Calculated properties

We ran RPBE on rescaled r2SCAN geometries on a freestanding 0.67-nm-thick (110)-oriented thin film of rhodium (#225) (5-atomic-layer slab, ordered Cl adsorption on the top side at a coverage of 9.8 × 10¹⁴ atoms/cm²) (remark: functionals differ widely on its moments) and found that its highest atom-resolved magnetic moment is 0.35 μB, its algebraically smallest magnetic moment on any atom (largest moment defined as positive) is 0.00 μB and its sum of local magnetic moments per 6-atom cell is 0.85 μB.